Computed values

1. NaTmS$_{2}$ in R$\bar{3}$m: DFT-r2SCAN (remark: 4f moments left out) magnetic moment per atom 0.0 μB/atom
2. Cs$_{7}$Fe$_{2}$F$_{11}$ in I4/mmm: r2SCAN+U mass density 4.79 g/cm^3, decomposition energy ΔE$_{d}$ (compound minus competing phases) 22 meV atom⁻¹
3. KMg$_{4}$As$_{2}$P in R$\bar{3}$m: r2SCAN+rVV10 volume 24 Å³ per atom
4. ZnBeSi$_{2}$O$_{6}$ in C222: DFT-r2SCAN mass density 3.06 g/cm^3, decomposition energy ΔE$_{d}$ (compound minus competing phases) 31 meV atom⁻¹, atomisation energy per atom 5.89 eV per atom
5. Ni$_{2}$AlSi in I4/mmm: DFT-PBE magnetic moment per atom 0.0 μB/atom
6. Rb$_{2}$KInF$_{6}$ in P4$_{2}$/mmc: DFT-r2SCAN magnetic moment per atom 0.0 μB/atom
7. NiSe in P4/nmm: r2SCAN+rVV10 magnetic moment per atom 0.0 μB/atom
8. (PBrCl3)(I3) in P21/m: r2SCAN+D4 E$_{form}$ -0.4 eV per atom
9. ScSI in Pmmn: HSE06+D3 E$_{form}$ -1.9 eV per atom
10. Au$_{2}$ZnAl in P$\bar{3}$m1: DFT-PBE volume 19 Å³ per atom
11. Bi$_{2}$TcO$_{5}$ in C2/c: DFT-r2SCAN E$_{form}$ -1.4 eV per atom
12. TiMnCo$_{3}$Sn$_{2}$ in R3m: DFT-r2SCAN E$_{form}$ -0.2 eV per atom
13. Sn$_{2}$(BO$_{3}$)Br in P321: DFT-PBE volume 20 Å³ per atom
14. BiSeI in Pnma: r2SCAN with spin-orbit coupling r2SCAN+SOC band gap 1.05 eV; vs lab value: optical gap = 1.3 eV (light polarised E parallel to c)
15. KNiRuF$_{6}$ in P1: DFT-r2SCAN calculated minimum vertical gap between the valence and conduction bands 0.71 eV
16. EuCl2 in Pnma: r2SCAN+rVV10 mass density 5.03 g/cm^3, atomisation energy per atom 4.51 eV per atom; vs lab value: density = 4.9 g/cm³ (PbCl2 type, 298 K, X-ray diffraction)